Simulation summary

Formula & Symmetry & Method & Energy relative to the P2/m structure [meV/atom] \\
\hline
MnFe3 & P4/mmm & PET-OMat-S (machine-learned potential) & -11.57 \\